Formula; Space group; System; Method; Result
gamma-InSe; -; -1% strain applied along the [1-100] axis; PET-OMAD-S+D3(BJ) (machine-learned potential); "strain energy 0.513 meV/atom; σ (uniaxial, tension positive) -0.602 GPa"
monoclinic WMo2S2Se4; Cm, No. 8; (001) in-plane biaxial strain of -2.4%; PET-OMAD-S+D3(BJ) (machine-learned potential); "strain energy 10.71 meV/atom; average in-plane stress (tensile positive) -4.293 GPa"
HfVO4; C2/m; +1.6% biaxial strain in the (001) plane; PET-OMat-S (machine-learned potential); "strain energy 5.945 meV/atom; average in-plane stress (tensile positive) 4.310 GPa"
tetragonal HfTiZr2Ta4Ge4; P4mm, No. 99; uniaxial ε_[100] = +2%, ε⊥ = 0; PET-MAD-S 1.6 (machine-learned potential); "strain energy 3.335 meV/atom; σ (uniaxial, tension positive) 2.927 GPa"